First-principles data

Calculations on Cs2FeF5 in P4/mmm with GGA-PBEsol yield an atomic volume of 21.4 Å^3/atom.
With r²SCAN, we obtain for CuMoO4-III in P-1 ((001)-plane biaxial strain: +2%, cell clamped out of plane) a largest local spin magnetic moment μ_spin of 0.669 μB, an E_strain of 7.622 meV/atom and a mean biaxial stress (tension positive) of 5.639 GPa.
Calculations on Ba2Pd3P3 in Immm with HSE yield a theoretical band gap E_g of 0.00 eV.
Calculations on Mg2ZnAs2 in Ibam with revPBE0 (remark: doubtful) yield a theoretical band gap E_g of 0.93 eV.
Calculations on C18H12Cl4 in P-1 with r²SCAN+rVV10 yield a m_e* of 0.54 m0.
With TASK, we obtain for Fe5Ga2Sn in I4/mmm a density of electronic states g(E) within roughly 0.2 eV on either side of the Fermi level of 0.554 states/eV per atom, a degree of spin polarisation around E_F of -57.60 % and a largest local spin magnetic moment μ_spin of 2.913 μB.
With r²SCAN, we obtain for CsMg2Zn2As3 in Pmmm an atomic volume of 25.0 Å^3/atom.
With HSE, we obtain for MnHg3Se4 in P-43m (↑↓↑↓ spin stacking of (001) planes) a largest local spin magnetic moment μ_spin of 4.417 μB.
Calculations on C2N2 in Pbca (at a pressure of 0.5 GPa) with rev-vdW-DF2 yield a theoretical E_g^dir of 4.313 eV.
With HSE, we obtain for CsPbBr3 in Cmcm a theoretical band gap E_g of 3.66 eV.
With HSE06+D3, we obtain for CO2-III in Cmce a theoretical E_g^dir of 8.759 eV.
With GGA-PBEsol, we obtain for Hf3Mn4Al in R-3m (remark: without LO-TO splitting) a highest-frequency Γ mode without LO–TO splitting of 296 cm^-1.